Calculated properties

formula  symmetry  system  theory  remark  result
tetragonal Al8CoZr2  P4/mmm  neutral missing Al atom (site 3 of 3), supercell of 33 atoms  r²SCAN  -  density of states within about 0.4 eV of the Fermi level 0.339 states/eV per atom
orthorhombic In3AsSb2  Cmc2_1  -  GGA-PBEsol  -  density of states within about 0.4 eV of the Fermi level 0.346 states/eV per atom
monoclinic Zn2CdMgSi2O8  Pm  -  SevenNet-0+D3(BJ) (machine-learned potential)  -  shear modulus (Hill average) 62.46 GPa; Young's modulus (Hill average) 167.1 GPa; highest zone-centre vibration of the computed cell 789.1 cm⁻¹; energy of mixing from CdZnSiO4 and MgZnSiO4 in the P2/m structure 5.952 meV/atom; Poisson's ratio (Hill average) 0.338; longitudinal speed of sound in a polycrystal 6.740 km/s
cubic PdPtZrSc  F-43m  (110) face, film thickness 7.0 Å  MS1  -  work function 3.59 eV
orthorhombic FeZrHf5As2  Amm2  -  PBEsol+DMFT  -  largest lasting moment of a d shell in the paramagnet 0.297 μB; largest instantaneous moment of a d shell 1.755 μB; mass enhancement of the quasiparticles 1.095
GeSi6C  R3m  (11-20) surface, 9.2 Å film  GGA-PBEsol  -  work function 4.92 eV
Co5Cu2  C2/m  -  r²SCAN  -  density of states within about 0.4 eV of the Fermi level 0.723 states/eV per atom; spin polarisation near the Fermi level -62.84 %; largest spin moment on one atom 1.925 μB
InGa4P2As3  I-4m2  -  evGW0@PBEsol  -  calculated widest gap near the Fermi level 1.367 eV; calculated gap between filled and empty levels 1.367 eV
orthorhombic SrBaSi  Pnma  neutral Sr-on-Ba antisite defect, supercell size: 24 atoms, reference: pure elements  rev-vdW-DF2  doubtful: it includes the strain energy of another functional's geometry  formation energy 0.10 eV
orthorhombic Bi2Y6SbO6  Fmmm  -  optB88-vdW  doubtful: it includes the strain energy of another functional's geometry  energy of mixing from Y2BiO2 and Y2SbO2 in the I4/mmm structure 0.463 meV/atom
orthorhombic Ti2Zr2HfN5  Immm  (001) face, film thickness 15.6 Å  HSE06  doubtful  density of states within about 0.2 eV of the Fermi level 0.388 states/eV per atom
ZrAgCu  P-6m2  neutral C interstitial, 36-atom cell  GGA-PBEsol  -  density of states within about 0.4 eV of the Fermi level 0.582 states/eV per atom
MnPtGe  P-6m2  -  r²SCAN  -  density of states within about 0.2 eV of the Fermi level 0.358 states/eV per atom; mean Fermi velocity 6.299 10⁵ m/s; spin polarisation near the Fermi level -28.58 %; largest spin moment on one atom 3.995 μB
Zr2GaN  R3m  neutral Zr vacancy (site 1 of 2), 28-atom cell  r²SCAN  -  density of states within about 0.4 eV of the Fermi level 0.375 states/eV per atom
Cd2Zn2S3Se  R3m  In substituting for Cd (site 1 of 2), 1 in 8  LDA  -  calculated widest gap near the Fermi level 0.672 eV; calculated gap between filled and empty levels 0.000 eV
trigonal Sn4Pb2S3Se3  P-3m1  (10-10) face, film thickness 10.8 Å  r²SCAN  -  electron affinity 4.19 eV
orthorhombic potassium niobate  Amm2  Si incorporated on the O sublattice (6-fold site), 1/18 substitution  r²SCAN  -  lattice constant a 3.952 Å; lattice constant b 5.971 Å; lattice constant c 5.968 Å; mean distance from the doped site to its nearest neighbour 2.469 Å; change in volume per atom 7.908 %
Sc2In2GaN5  R3m  C substituting for N (next to 6 Sc), 6.67% C  TASK  -  calculated widest gap near the Fermi level 1.580 eV; calculated gap between filled and empty levels 0.000 eV
rhombohedral Pd5Mg  R32  Au incorporated on the Pd sublattice (next to 2 Mg and 10 Pd), 1/20 substitution  MACE-MPA-0 (machine-learned potential)  -  substitution energy -0.13 eV
trigonal RhRb2F6  P-3m1  (11-20) face, film thickness 11.8 Å  r2SCAN+D3(BJ)  -  net magnetic moment 0.11 μB per atom
rhombohedral BiAlS2  R-3m  (11-20) face, film thickness 8.7 Å  GGA-PBEsol  -  work function 4.79 eV
monoclinic Ga5PAs3Sb  Cm  (010) face, film thickness 6.0 Å  HISS+SOC  -  calculated smallest direct gap 1.343 eV
zinc-blende InAs  F-43m  Mo substituting for In, 1 in 16  r²SCAN  doubtful  substitution energy 2.59 eV
rhombohedral Cd7S3SeTe3  R3m  neutral missing Te atom (site 1 of 3), supercell size: 42 atoms, reference: pure elements  r²SCAN  -  formation energy 2.32 eV
orthorhombic Ca2SiTe3Se  Amm2  -  GGA-PBEsol  doubtful: the cell and its end members may not have kept one structure  energy of mixing from Ca2SiSe4 and Ca2SiTe4 in the Cmmm structure 30.95 meV/atom
tetragonal Cu6Ag2Rh3Ni  I4mm  -  GGA-PBEsol  -  volume 12.8 Å³ per atom
Nb2Co3Ag  Ama2  -  GGA-PBEsol  -  volume 13.6 Å³ per atom
rhombohedral BiTa3KCs3O12  R-3m  -  MACE-MPA-0 (machine-learned potential)  -  formation energy -2.24 eV per atom
orthorhombic NbTi3Ge8  C222  neutral missing Ti atom (site 2 of 2), supercell size: 24 atoms, reference: pure elements  GGA-PBEsol  -  formation energy 3.29 eV
Ga5AlNP5  Pm  neutral P vacancy (site 5 of 5), 24-atom cell, from the pure elements  GGA-PBEsol  -  formation energy 2.98 eV
YPtNi  P-62m  (10-10) surface, 11.7 Å film  HSE06  -  density of states within about 0.2 eV of the Fermi level 0.449 states/eV per atom
AlB2-type magnesium diboride  P6/mmm  Na incorporated on the Mg sublattice, 1/8 substitution  HSE06  -  density of states within about 0.4 eV of the Fermi level 0.190 states/eV per atom